Calculated properties

## AlIn$_3$Sb$_4$ (aluminum indium antimonide) (No. 215)
MACE-MPA-0 (machine-learned potential) results
formation energy per atom: -0.13 eV atom⁻¹

## AlAsPTl (No. 156)
optB86b-vdW results
remark: doubtful: it includes the strain energy of another functional's geometry
formation energy per atom: -0.10 eV atom⁻¹